Simulation summary

A Ta atom occupying a Cr lattice site (site 3 of 3) in Ba₅Cr₅O₁₄ (space group #164) (1 out of 5) was studied in PBEsol (remark: not the ground state), where its cell spin magnetic moment equals 11 μB and its maximum spin magnetic moment on a single atom equals 2.429 μB.
A Sb atom occupying a S lattice site (site 2 of 2) in CsScS₂ (space group #160) (1 out of 14) was studied in LDA, where its cell spin magnetic moment equals 0.998 μB and its maximum spin magnetic moment on a single atom equals 0.224 μB.
Within PBEsol, a neutral vacancy on the Y sublattice in YSc₂In₃N₆ (space group #123) (48-atom host supercell) (remark: doubtful: the moment doesn't fit the electron count, so bands are partly filled on this k-mesh) is found to have a cell spin magnetic moment of 0.693 μB and a maximum spin magnetic moment on a single atom of 0.071 μB.
A neutral vacancy on the Fe sublattice in Cu₂FeSnS₄ (CFTS) (space group #111) (32-atom host supercell) was studied in HSE06, where its cell spin magnetic moment equals 5.537 μB and its maximum spin magnetic moment on a single atom equals 3.795 μB.